Formula	Symmetry	Case	Functional	Remark	Surface energy [J/m²]	lab value
tetragonal Ti4CS(100) surface	I-4m2	8.9 Å film	DFT-PBEsol	doubtful: it includes the strain energy of another functional's geometry	1.31	-
zinc-blende ZnO(110) surface	-	4.8 Å film	SevenNet-0+D3(BJ) (machine-learned potential)	-	1.18	-
GaAl3AsSb3	R3m	(11-20) surface, 4.3 Å film	DFT-PBE	-	0.42	-
Ba2Te3	I41md	(110) surface, 4.7 Å film	PET-OMAD-S (machine-learned potential)	-	0.33	-
monoclinic NiAu(001) surface	C2/m	4.3 Å film	EAM (force field)	-	1.32	-
orthorhombic TiSi(010) surface	Cmmm	16.4 Å film	WC	doubtful: it includes the strain energy of another functional's geometry	1.36	-
orthorhombic SrAg2(110) surface	Imma	8.0 Å film	MACE-MPA-0 (machine-learned potential)	-	0.64	-
orthorhombic Zn2NCl(010) surface	Pna21	10.9 Å film	DFT-PBEsol	-	0.77	-
γ-TiAl(110) surface	-	14.0 Å film	DFT-PBEsol	doubtful: it includes the strain energy of another functional's geometry	1.82	-
cubic InAs(110) surface	F-43m	4.3 Å film	MACE-MPA-0 (machine-learned potential)	-	0.40	surface energy = 0.43 J/m² (single crystal, (110) face, indentation)
orthorhombic BaFe2S3(110) surface	Cmcm	6.8 Å film	PET-OMat-S (machine-learned potential)	-	0.20	-
orthorhombic W2Mo(010) surface	Fmmm	4.5 Å film	DFT-PBEsol	-	3.26	-
cubic ZrOs(110) surface	Pm-3m	9.3 Å film	DFT-r2SCAN	-	2.56	-
trigonal AlBN2(11-20) surface	P3m1	7.1 Å film	WC	doubtful: it includes the strain energy of another functional's geometry	1.25	-
zinc-blende ZnTe(110) surface	-	6.5 Å film	MACE-MPA-0 (machine-learned potential)	-	0.21	surface energy = 0.56 J/m² ((110) face, fracture energy, fracture experiments)
orthorhombic SnS(110) surface	Pnma	5.6 Å film	DFT (LDA)	doubtful: it includes the strain energy of another functional's geometry	0.57	-
rhombohedral InAlPAs(11-20) surface	R3m	4.1 Å film	DFT-PBEsol	-	0.56	-
monoclinic ZrO2(001) surface	-	7.8 Å film	SevenNet-l3i5 (machine-learned potential)	-	1.12	ZrO2 (monoclinic, P21/c): mean surface energy = 3.4 J/m² (surface enthalpy, anhydrous surface, averaged over facets, calorimetry on nanoparticles)
monoclinic AgP2(001) surface	P21/c	10.7 Å film	MACE-MPA-0+D3(BJ) (machine-learned potential)	-	1.20	-
NaC	I41/acd	(110) surface, 4.8 Å film	DFT-PBEsol	-	0.41	-
tetragonal SrNi2Ge2(101) surface	I4/mmm	3.8 Å film	optB88-vdW	doubtful: it includes the strain energy of another functional's geometry	1.08	-
hcp Cu	P63/mmc	(0001) surface, 22.7 Å film	DFT (LDA)	doubtful: it includes the strain energy of another functional's geometry	1.99	Cu (Fm-3m): mean surface energy = 1.72 J/m² (at melting point)
Li2VAlO4	Pmmn	(100) surface, 6.1 Å film	DFT-PBEsol	-	0.73	-
TiNiGe2	Pmn21	(100) surface, 7.8 Å film	DFT-PBE	doubtful: it includes the strain energy of another functional's geometry	0.99	-
hexagonal close-packed Al(11-20) surface	-	21.5 Å film	PET-OMAD-S (machine-learned potential)	-	1.09	Al (Fm-3m): mean surface energy = 1.1 J/m² (300 K, approximate)
alpha-PbF2	Pnma	(001) surface, 11.5 Å film	DFT-r2SCAN	-	0.26	-
NaLiCl2	P4/mmm	(110) surface, 8.1 Å film	revPBE	doubtful: it includes the strain energy of another functional's geometry	0.01	-
Rb2PtC2	P-3m1	(11-20) surface, 8.2 Å film	DFT-PBEsol	doubtful: it includes the strain energy of another functional's geometry	0.36	-
B2 RuSi(110) surface	-	8.3 Å film	DFT-PBEsol	doubtful: it includes the strain energy of another functional's geometry	2.01	-
tetragonal Pd4S(001) surface	P-421c	8.3 Å film	DFT-r2SCAN	doubtful: it includes the strain energy of another functional's geometry	1.38	-
monoclinic W2Mo5(100) surface	C2/m	9.4 Å film	EAM (force field)	-	3.17	-
rhombohedral PbSnSe2(11-20) surface	R-3m	13.0 Å film	DFT-PBE	-	0.23	-